We ran r2SCAN on a Ga atom (bonded to 5 O; to 4 O without the defect; 3.68 Å from the defect) at an O vacancy with one H 3.6 Å away (charge -1; as H on metal; the missing O was bonded to 2 Ga and 1 Zn; the metals nearest to the vacant site are Ga at 1.5 Å, Ga at 1.6 Å, Zn at 2.1 Å, Ga at 3.2 Å and Ga at 3.2 Å) in gallium zinc oxide (amorphous, 2 Ga per 1 Zn) (remark: not checked against measurements; a learned potential made the glass; metals trap two of the electrons; includes a lasting rearrangement of the glass; without the cell's charged background, about 0.2 eV higher per unit of positive charge; with the core hole its sign may differ) and found that its initial-state Ga 1s binding-energy shift (relative to its element's mean in the defect-free film) is -0.32 eV and its initial-state Ga 1s binding-energy shift (relative to the same atom without the defect) is -0.64 eV. When the reaction W-O + H2S → W-SH + H-O of one molecule with one W-O bond in amorphous WO3 (at one 2.02 Å bond picked as typical, with the attacked W bonded to 5 O, and the leaving O to 2 W at an angle of 170° to the bond, at the transition state) is calculated with r2SCAN+rVV10 (remark: a learned potential made the glass; its cells are open ones, with large voids; the attacked bond doesn't fully break), the distance from the attacked W to the leaving O is 2.42 Å, the distance from the attacked W to the molecule's S is 2.58 Å, the distance from the molecule's S to the transferred H is 1.87 Å and the distance from the leaving O to the transferred H is 1.07 Å. We ran r2SCAN + transition-state theory with a kT/h prefactor on an As dangling bond (backed by one Al, one Ga and one In) near the interface of Al2O3 on As-terminated In0.5Ga0.5As(001) (1.1 Å into the In0.5Ga0.5As from interface 1, the upper As-terminated (001) face of In0.5Ga0.5As against Al2O3, total charge 0, reaction: among the atoms of As• + NH3, a step that breaks As-As and N-H and forms As-H and As-N) (remark: one path at one site in one model; a more direct path may be much lower; not checked against measurements) and found that its log10 of the zero-point-corrected forward rate per second (at 125 °C) is 0.8, its log10 of the zero-point-corrected forward rate per second (at 400 °C) is 6.0, its log10 of the zero-point-corrected reverse rate per second (at 125 °C) is 8.2 and its log10 of the zero-point-corrected reverse rate per second (at 400 °C) is 10.4. We ran HSEsol on Al on Ge's site next to Si on Ge's site in rutile GeO2 [P42/mnm] (in its lowest form at each charge) (remark: the supercell may bias an open shell's anisotropy; not checked against measurements) and found that its slope of the formation energy with tensile biaxial strain in the (001) plane (charge 0) is 53 meV/% and its slope of the formation energy with tensile strain under uniaxial stress along [100] (charge 0) is 14 meV/%. When the band of the bend of OH bonded to Ga (the lower in wavenumber of 2 such; one mode per cell) at the reacting site after the step O-H* + AlMe3 → O-AlMe2* + CH4 on a-InGaZnO4 surface at a coverage of 6.9 OH/nm² (A_cell = 1.2 nm²) is calculated with PBEsol (remark: not checked against measurements; one small patch, and a learned potential made the glass; the product may have lower forms; rough, from few k-points), the infrared intensity (per cell, summed over both in-plane directions) is 200 km/mol. We ran PBEsol on SiO2 [P4_2/mnm] (rutile-type structure, uniaxial tension along [001], other stresses relaxed) and found that its true tensile stress (at 15% tensile strain) is 54.5 GPa. We ran HSE06 on beryllium substituting for gallium next to indium substituting for gallium in beta-Ga2O3 (charge +1, spin 1, on the Ga site with 4 O at a mean 1.84 Å and the Ga site with 6 O at a mean 2.00 Å, about C1 symmetry, nucleus: Be with 4 O at 1.60 to 1.76 Å, part of the defect, 1.76 Å from the atom with the most spin) and found that its isotropic ⁹Be hyperfine coupling a is 3.08 MHz, its axial ⁹Be hyperfine coupling b (A∥ = a + 2b) is 0.63 MHz, its quadrupole coupling eQVzz/h of ⁹Be is -0.92 MHz, its field-gradient asymmetry η is 0.87, its net spin on the atom (in its Voronoi cell) is -0.014 electrons and its net s spin on the atom (in its PAW sphere) is -0.005 electrons. When the etch step (*C)CH3 + H(g) → *C• + CH4(g) (H• breaking the last C-C back bond; once the site has reacted with 2 H2) on diamond(100)-(2×1), with one H on each dimer atom (1.01 nm² cell) is calculated with HSE06-D3(BJ)//r2SCAN+rVV10 (remark: this method missed its lab check on barriers; semilocal DFT tends to lower or remove radicals' barriers), the activation barrier (from the adsorbed state) is 0.61 eV, the transition-state energy (relative to the separated reactants) is 0.59 eV, the reverse barrier (from the adsorbed products) is 4.49 eV and the overall barrier (largest rise from any state to a later one, desorption included) is 0.61 eV. We ran r2SCAN on HSE06 geometries on magnesium substituting for hafnium next to tungsten substituting for hafnium in HfZrO4 [Pc] (polar orthorhombic phase, Hf and Zr in alternate (001) planes, charge -2, spin 1, about C1 symmetry, nucleus: O with 1 W at 2.09 Å, 2 Zr at 2.16 to 2.25 Å and 1 Hf at 2.24 Å, 2.09 Å from the atom with the most spin) (remark: in a test radical the isotropic part was over 25% off the all-electron value) and found that its isotropic ¹⁷O hyperfine coupling a is -2.19 MHz and its axial ¹⁷O hyperfine coupling b (A∥ = a + 2b) is 1.65 MHz. We ran r2SCAN on diamond-structure Si (Fd-3m) in which Zn replaces 0.781% of the atoms (N_Zn = 3.9×10²⁰ cm⁻³) (regularly spaced neutral dopants, constrained to the pristine r2SCAN cell) (remark: not checked against measurements) and found that its calculated change in the band gap from the dopants' lattice strain alone is 0.001 eV. When Cu substituted for Si at the coincidence heterointerface between (110)-oriented tetragonal MoSi2 and (110)-oriented bcc Ta (solute on the most compressed Si position, 1 solute per 1.06 nm² of interface area, 3:7 surface unit-cell matching, 24.7° relative rotation, Ta strains 1.4% and -3.1%) is calculated with r2SCAN (remark: not checked against measurements; an idealized interface, with no sites tried inside the Ta), the segregation energy from a substitutional site in bulk MoSi2 (negative if bound) is 0.30 eV. When an O atom (bonded to 1 In and 3 Zn; 2.98 Å from the defect) at an O vacancy (charge +2; the missing O was bonded to 3 In and 1 Zn; nearest metals Zn at 1.8 Å, In at 2.5 Å, In at 2.7 Å, In at 2.7 Å and Zn at 3.0 Å) in indium zinc oxide (amorphous, 1 In per 1 Zn) is calculated with HSE06 on r2SCAN geometries (remark: such values missed their lab check; a learned potential made the glass; includes a lasting rearrangement of the glass), the quadrupole coupling C_Q of ¹⁷O is -2.87 MHz. When Al(CH3)3* → Al(CH3)2* + CH3* on CH3-precovered (8.6 nm⁻²) Al/Sc-terminated Al3Sc(111) (lateral cell area: 1.16 nm²) is calculated with harmonic transition-state theory on RPBE//rev-vdW-DF2 (remark: the barrier may be too high, as the path starts above the reactants' lowest state), the log10 of the backward rate constant in s⁻¹ (300 °C, per site at unit coverages) is 5.3 and the log10 of the reaction probability per collision from the gas (300 °C, if the layer doesn't block it) is -33.1. We ran PBEsol on BeTe [F-43m] (pure shear stress on the (111) plane in the [1-10] direction) and found that its true shear stress (at 42% shear strain) is 6.84 GPa. When lithium diffusing by the vacancy mechanism in ZrB2 [P6/mmm] (Zr sublattice, paired with V_Zr, rich limits at the elemental references or the onset of spontaneous vacancy formation, other compounds not considered) is calculated with PBEsol on r2SCAN geometries (remark: the same calculation in r2SCAN missed its lab check; may not be converged with the cell's size; a lower, disordered structure isn't counted; diffusion in real samples may be far faster), the activation energy of diffusion with equilibrium vacancies (Zr-rich) is 10.77 eV and the activation energy of diffusion with equilibrium vacancies (B-rich) is 7.53 eV. We ran r2SCAN on HSE06 geometries on aluminum substituting for zirconium next to hafnium substituting for zirconium in monoclinic ZrO2 (charge 0, spin 1/2, about C1 symmetry, nucleus: Al with 6 O at 1.85 to 2.11 Å, part of the defect, 2.11 Å from the atom with the most spin) (remark: a lower, rearranged state exists) and found that its quadrupole coupling eQVzz/h of ²⁷Al is 5.92 MHz and its net spin on the atom (in its Voronoi cell) is -0.008 electrons. When the N dopant at the O site of amorphous Ga-Zn-O with cation ratio Ga:Zn = 1:2 (average over sites) is calculated with DD-PBE0 (remark: a learned potential made the glass; not checked against measurements, and a related check on crystals missed), the transition level below conduction band (+1/-1) is 1.77 eV and the transition level above valence band (+1/-1) is 2.21 eV. We ran r2SCAN+rVV10 on the reaction SH* → S* + H* (decomposition of an adsorbed fragment; the group's H moves to a surface Sb atom that is three or more bonds from its site, and its S atom bonds to a surface Sb atom that is bonded to its site) at two bonded surface atoms (Ga-SH and Sb-H) on otherwise unpassivated GaSb(110) surface (lateral cell area of 1.58 nm²) and found that its H-Sb distance at the transition state (a bond that the reaction forms) is 1.70 Å, its S-Sb distance at the transition state (a bond that the reaction forms) is 2.76 Å, its S-H distance at the transition state (a bond that the reaction breaks) is 3.05 Å and its lower bound on the transition state's imaginary frequency is 43 cm-1. We ran PBEsol on an iron interstitial defect in cubic BAs [F-43m] (charge state +1, 3 unpaired electrons) (remark: its small supercell probably lowers the symmetry; rough, as its electronic state depends on the k-points) and found that its distance from Fe to As (the 6th nearest As) is 2.51 Å. When the 6-cation-layer free-standing (10-10) slab of hexagonal wurtzite GaN (P63mc) (2×1, bare, 1 Sc for Ga per cell (33 Å²), dopants in the middle layers of the film) is calculated with r2SCAN on r2SCAN+rVV10 geometries (remark: not checked against measurements), the solution energy (taking up rock-salt ScN and giving off wurtzite GaN) is 1.017 eV per Sc and the magnitude of the change on doping in the vacuum-level step is 0.08 eV. When the reaction Ti(C6H6)2(g) + SiH3CH3(g) → TiSi(s) + 19/9 C6H6(g) + 2 H2(g) + 1/3 CH4(g) is calculated with rev-vdW-DF2 (remark: this method missed its lab check, putting depositions too far uphill), the electronic reaction energy is -1.18 eV, the reaction free energy with each gas at 1 bar (200 °C) is -2.59 eV, the reaction free energy with each gas at 1 bar (300 °C) is -2.86 eV and the reaction free energy with each gas at 1 bar (400 °C) is -3.13 eV. When H at a vacancy trap on the Co sublattice of CoSi [P2_13] (H with 2 Co and 1 Si neighbors) is calculated with r2SCAN, the Bader charge of H is -0.19 e and the Bader volume of H is 3.4 Å³. We ran r2SCAN on rhenium diffusing by the vacancy mechanism in RuTi [Pm-3m] (Ti sublattice, paired with V_Ti, rich limits at the elemental references or the onset of spontaneous vacancy formation, other compounds not considered) (remark: this method missed its lab check; may not be converged with the cell's size; diffusion in real samples may be far faster) and found that its activation energy of diffusion with equilibrium vacancies (Ru-rich) is 5.51 eV and its activation energy of diffusion with equilibrium vacancies (Ti-rich) is 7.21 eV. We ran PBEsol on Cl migration by the interstitial mechanism in zinc-blende InP [F-43m] (path: the lowest for long-range travel, charge -1) and found that its migration barrier is 0.85 eV. When a Si atom (bonded to 4 Si at 2.37 to 2.54 Å; 1.4 Å from the defect's centre; 0.3 Å into the Si from the interface) at an O vacancy (charge 0; 0.9 Å into the amorphous SiO2 from the interface) in a stack of SiO2 film on the Si(110) substrate is calculated with PBEsol ΔSCF on HSE06 geometries (remark: atoms' shifts narrowly missed their lab check; one small model of the interface; the frozen core made Si's shifts 12% too large in test molecules), the core-level Si 2p binding-energy shift (relative to the mean line inside the Si without the defect) is 0.35 eV, the initial-state part of the Si 2p shift (relative to the mean line inside the Si without the defect) is 0.29 eV and the final-state (screening) part of the Si 2p shift (relative to the mean line inside the Si without the defect) is 0.06 eV. We ran HSE06 ΔSCF on a Si atom (bonded to 4 O at 1.59 to 1.71 Å; 2.3 Å from the defect's centre; 1.5 Å into the amorphous SiO2 from the interface) at interstitial H (charge +1; 3.3 Å into the amorphous SiO2 from the interface) in a stack of HfO2 (monoclinic, (001) orientation) on SiO2 (amorphous) (remark: atoms' shifts narrowly missed their lab check; one small model of the interface; the frozen core made Si's shifts 12% too large in test molecules) and found that its core-level Si 2p binding-energy shift (relative to the same atom without the defect) is 1.44 eV. When He at a vacancy trap on the Zr sublattice of ZrN [Fm-3m] (6 N neighboring He, counting the cost of forming the Zr vacancy, chemical potentials from gas-phase He and elemental Zr) is calculated with RPBE on rescaled r2SCAN geometries (remark: not checked against measurements), the solution energy (without zero-point energy) is 3.16 eV and the solution energy (with zero-point energy from r2SCAN) is 3.24 eV. We ran rev-vdW-DF2 on the reaction NiCp2* → Ni(Cp)* + (Cp)* on Ni/Si-terminated NiSi(111) precovered with 2.6 H per nm² (lateral cell area: 1.54 nm²) (remark: this method missed its lab check on clean surfaces' barriers; any barrier to entering the layer is left out; DFT didn't follow the whole path) and found that its energy of the transition state relative to the gas-phase reactant is 0.00 eV. We ran harmonic transition-state theory on optB88-vdW//rev-vdW-DF2 on the reaction chd* → cyclo[CH2CHCHCHCHCH]* + H* on Ru(0001) precovered with 1.3 dmbd per nm² (1.59 nm² cell, chd: 1,3-cyclohexadiene, dmbd: 2,3-dimethylbutadiene) (remark: the same calculation in rev-vdW-DF2 missed its lab check on clean surfaces' barriers; any barrier to entering the layer is left out; may be too fast, as any rise to the separated fragments isn't counted) and found that its log10 of the reaction probability per collision from the gas (300 °C, if the layer doesn't block it) is 0.0. We ran HISS on chlorine substituting for carbon next to a carbon self-interstitial in 4H-SiC (C(h) site, total magnetization 1 μ_B (q = 0) and 0 μ_B (q = -1)) (remark: it has rearranged away from the named sites; this method missed its lab check) and found that its transition level above valence band (0/-1) is 3.35 eV and its transition level below conduction band (0/-1) is 0.33 eV. We ran rev-vdW-DF2//r2SCAN+rVV10 on the reaction Cu* + N2H4(g) → Cu(N2H4)* at a top Cu atom (originally bonded to 3 Cl) on (110) surface of CuCl (A = 1.60 nm² per surface cell) (remark: not checked against measurements; the whole slab distorted, so it may not be the real surface) and found that its reaction energy of the ligand's uptake is -0.94 eV. When an S vacancy with added H near the interface of amorphous Al2O3 on monolayer MoS2 (1.5 Å into the monolayer MoS2 from interface 1) is calculated with HSE06+D3(BJ) (remark: one site in one model; the passivant doesn't stay bonded at the defect; its depth differs with its charge; this method missed its lab check), the transition level above valence band of monolayer MoS2 (+1/0) is 0.95 eV.